Crystal; Space group; Case; Theory; Remark; Result
WMoS2Se2; P-3m1; +1% uniaxial strain along [1-100], other dimensions held; PBE+D3(BJ); doubtful: the gap is so narrow that the bands may be inverted; hole mass (harmonic mean over directions) 0.991 m_e
monoclinic Mg3Zn2O5; #12; (001) plane strained biaxially by +1.6%, remaining dimensions unchanged; PBE+D4; doubtful; hole mass (harmonic mean over directions) 0.982 m_e
Zn6S5Se; P3m1; -3% biaxial strain in the (0001) plane; GGA-PBEsol; -; "hole mass (harmonic mean over directions) 0.393 m_e; energy relative to the unstrained cell 19.46 meV/atom; mean in-plane stress, positive in tension -4.982 GPa"
orthorhombic TaNbO5; #31; -; GGA-PBEsol; -; hole mass (harmonic mean over directions) 2.280 m_e
Mg6SnZnSe8; C2/m; -; SCAN; -; hole mass (harmonic mean over directions) 0.576 m_e
ZrSnCl8; P2; -; PBE+D3(BJ); doubtful; hole mass (harmonic mean over directions) 2.507 m_e
rhombohedral GeBi2Te4; #166; at 3 GPa; GGA-PBE; -; hole mass (harmonic mean over directions) 0.037 m_e
rhombohedral Zn2TiSnO6; #146; uniaxial [0001] strain of +1%; GGA-PBEsol; doubtful; hole mass (harmonic mean over directions) 2.631 m_e
trigonal GeSi7C8; #156; uniaxial [0001] strain of +0.75%; GFN1-xTB (tight binding); -; "hole mass (harmonic mean over directions) 0.989 m_e; energy relative to the unstrained cell 0.810 meV/atom; uniaxial stress, positive in tension 3.043 GPa"
rhombohedral NaCrSe2; #166; uniaxial [1-100] strain of -1.5%; GGA-PBEsol; doubtful; hole mass (harmonic mean over directions) 2.405 m_e
rhombohedral InB2P3; #146; biaxial ε∥ = +2%, (11-20) plane; GGA-PBE; doubtful: the gap is so narrow that the bands may be inverted; hole mass (harmonic mean over directions) 0.359 m_e
GeSb2SeTe3; -; isolated sheet, strained -1.2% along both in-plane axes; PW91; -; hole mass (harmonic mean over directions) 0.255 m_e
InGaAlP3; Cm; -4.5% uniaxial strain along [010], other dimensions held; r2SCAN meta-GGA; -; "hole mass (harmonic mean over directions) 0.296 m_e; energy relative to the unstrained cell 22.94 meV/atom; uniaxial stress, positive in tension -7.580 GPa"
CO2; C2221; -; GGA-PBEsol; doubtful; hole mass (harmonic mean over directions) 2.253 m_e
ScZnInO4; R3m; -; mBJ; -; hole mass (harmonic mean over directions) 2.063 m_e
tetragonal ScInN2; #123; uniaxial [110] strain of -0.5%; GGA-PBEsol; doubtful; hole mass (harmonic mean over directions) 0.511 m_e
rhombohedral Ge3Sn3N8; #166; biaxial ε∥ = +2%, (11-20) plane; GGA-PBEsol; doubtful: the gap is so narrow that the bands may be inverted; hole mass (harmonic mean over directions) 0.721 m_e
trigonal InGa3TeSe3; #156; biaxial ε∥ = -2.4%, (0001) plane; PBEsol+D3(BJ); -; hole mass (harmonic mean over directions) 0.407 m_e
orthorhombic AgCdVO4; #62; uniaxial [001] strain of -1.2%; LAK; -; hole mass (harmonic mean over directions) 2.823 m_e
cubic Cs2LiSbI6; #225; biaxial ε∥ = -1.5%, (001) plane; GGA-PBEsol; -; "hole mass (harmonic mean over directions) 0.780 m_e; energy relative to the unstrained cell 1.951 meV/atom; mean in-plane stress, positive in tension -0.536 GPa"
TeCrO6; Pm; -; GGA-PBE; doubtful; hole mass (harmonic mean over directions) 7.224 m_e
rhombohedral LiInO2; #166; -; GGA-PBE; doubtful; hole mass (harmonic mean over directions) 1.166 m_e
monoclinic Sc2O3; #12; -; r2SCAN meta-GGA; -; hole mass (harmonic mean over directions) 2.471 m_e
monoclinic YLuSi2O7; #5; -; vdW-DF2; -; hole mass (harmonic mean over directions) 2.721 m_e
tetragonal BaCaHf2O6; #123; -; r2SCAN meta-GGA; doubtful; hole mass (harmonic mean over directions) 1.232 m_e
tetragonal Sr2PbHf3O9; #123; +3.6% shear deformation between [100] and [001]; GGA-PBE; doubtful; hole mass (harmonic mean over directions) 1.587 m_e
ZrGeO4; Cmmm; -; GGA-PBE; -; "hole mass (harmonic mean over directions) 1.779 m_e; shear modulus (Hill average) 102.3 GPa; Young's modulus (Hill average) 261.8 GPa; Poisson's ratio (Hill average) 0.280; longitudinal speed of sound in a polycrystal 7.801 km/s"
CaTiO3; Pm-3m; on the lattice of CaSnO3; GGA-PBEsol; doubtful; hole mass (harmonic mean over directions) 1.245 m_e
monoclinic Sc3Al2N5; #12; biaxial ε∥ = -3%, (100) plane; r2SCAN meta-GGA; -; "hole mass (harmonic mean over directions) 0.425 m_e; energy relative to the unstrained cell 31.47 meV/atom; mean in-plane stress, positive in tension -16.80 GPa"
orthorhombic BaSrZr2O6; #44; -; BLYP; doubtful; hole mass (harmonic mean over directions) 2.391 m_e
Ga4InP4As; R3m; -; GGA-PBEsol; -; hole mass (harmonic mean over directions) 0.190 m_e
h-BN; P63/mmc; +2% biaxial strain in the (0001) plane, other dimensions held; rVV10; doubtful; hole mass (harmonic mean over directions) 0.986 m_e